Crystal & System & Functional & Remark & Result \\
\hline
Si0.5Ge0.5(100)-(2×1), with one Cl on each dimer atom & etch step H(g) → H (on the site's own Si), with the surface's Si-Ge parted (the first reaction of H• near the Si-Ge back bond of (*Ge)(*GeCl)(*Si)SiCl), 1.22 nm² cell & r2SCAN+rVV10 & one random arrangement of the alloy; the saddle may be that of another motion & r(Si-H) at the TS, bond formed 3.79 Å; lower bound on ν‡, the imaginary frequency at the saddle point 95 1/cm \\
wurtzite GaN & Al$_{\mathrm{Ga}}$-Ca$_{\mathrm{Ga}}$ complex, in the q = -1 charge state & DFT (r2SCAN) & such values missed their lab check & initial-state N 1s core-level binding energy shift relative to the pristine crystal for an atom 3.5 Å from the defect center -0.18 eV; initial-state N 1s core-level binding energy shift relative to the pristine crystal for an atom 3.7 Å from the defect center -1.39 eV \\
clean Co(0001) surface & O atom (in Cl3OW; bonded to W, and to Co of the surface) of reacted WOCl4 (split into Cl3OW (on Co) and Cl (on Co)), coverage = 1.19/nm2 & RPBE ΔSCF on r2SCAN+rVV10 geometries & not checked against measurements; other products may be lower & ΔBE(O 1s) vs. O bonded to W in WOCl$_4$(g) (adsorbate-free surface work function Φ added) -3.57 eV \\
clean W(110) surface & surface W atom (bonded to 10 W, and to C of the adsorbate; level with the adsorbate-free surface's top heavy atom) beside intact adsorbed Ru(EtCp)2, coverage = 0.88/nm2 & r2SCAN on r2SCAN+rVV10 geometries & partly dissociated, with a bond stretched by over 18% & ground-state partial charge on W from Bader analysis 0.13 e; Bader charge of W with the core hole (hole charge included) -0.45 e \\
gas-phase dissociative electron attachment e⁻ + Ni(MeCp)F → Ni(MeCp)⁻ + F & - & CCSD(T)//ωB97X-D3(BJ) & not checked against measurements; a ground state's spin is unsure & minimum energy thermochemically required for the reaction at 0 K 4.55 eV \\
fully H-covered Ge(111) surface (one terminal H per first-layer Ge) & band of the Ge-H stretch of GeH bonded to three Ge (4 modes per cell) at the reacting site after the step Ge-H* + Hf(NMe2)4 → Ge-Hf(NMe2)3* + HNMe2, slab model with a cell area of 1.2 nm² & DFT-PBEsol & the product may have lower forms & intensity-weighted centroid of the harmonic frequencies 1962 1/cm \\
pristine (10$\bar{1}$0)-oriented slab of wurtzite-phase ZnO & Si atom (in SiH2; bonded to 2 H, and to 2 O of the surface) of the adsorbed product of the step SiH3* → SiH2* + H* (earlier: SiH3(NiPr2) dissociates at its bond to NiPr2), coverage = 0.75/nm2 & HSE06 ΔSCF on r2SCAN+rVV10 geometries & its lab check passed, but had no case like this; the product may have lower forms & Si 2p3/2 core ionization energy (relative to the vacuum level of the surface with no adsorbate, calibrated using one experimental peak) 106.59 eV \\
the reaction Al(CH3)Cl2* → Al(CH3)Cl* + Cl* on Al-terminated Ni2Al3(10-11) & - & RPBE//rev-vdW-DF2 & this method puts whole depositions too far uphill & ΔE$_{rxn}$ (species adsorbed separately) 0.10 eV \\